Calculated properties

compound; symmetry; system; functional; theoretical band gap [eV]; expt.
AlCuSi2N4; I-4; -; r2SCAN meta-GGA; 2.56; -
(C2H6)(S12); R-3m; -; HSE06 hybrid DFT; 3.27; -
GeNb2Te4; P21/c; start: HSE06; GW (G0W0 from HSE06); 0.26; -
alpha-Y2Si2O7; P-1; -; HSE06 hybrid DFT; 6.14; -
Th3SbN3; P42/mnm; -; G0W0 with spin-orbit coupling; 1.08; -
tetragonal rutile SnO2; -; -; DD-r2SCANH with spin-orbit coupling; 3.97; band gap = 3.7 eV (rutile, 0 K)
Ga3Ru2Mn; P-3m1; -; r2SCAN meta-GGA; 0.00; -
Mo5As4; I4/m; -; r2SCAN meta-GGA; 0.00; -
Be5Ag8Li2Ge4SiS20; I-4; -; HSE06 hybrid DFT; 3.07; -
SnCu12Si5O18; P1; -; B3LYP; 2.42; -
Al7GaO12; R-3; -; r2SCAN meta-GGA; 6.36; -
chalcopyrite AlGaAs2; -; -; DD-r2SCANH with spin-orbit coupling; 2.15; -